formula	case	method	remark	valence band maximum below the vacuum level [eV]
Hf2SSe3	sheet, +6% biaxial strain in its plane	HSE06@PBE	-	6.65
HfNBr	sheet, +1% biaxial strain in its plane	DFT-PBE	-	6.13
SnMgO<sub>2</sub>	2D sheet, -3% uniaxial strain along a shortest lattice vector	PBE+D3	doubtful	3.40
InSe	sheet	DFT-PBE	-	6.05
ordered W<sub>0.5</sub>Mo<sub>0.5</sub>S<sub>2</sub>	2D sheet, +1% uniaxial strain in its plane, at right angles to a shortest lattice vector	HSE03	-	6.12
PbS (lead monosulfide)	2D sheet, on the lattice of SnS	HSE06@PBE	-	4.60
AlSe (aluminium monoselenide)	2D sheet	DFT-PBEsol	-	5.90
MoSSe	2D sheet	DFT-PBE	doubtful	6.03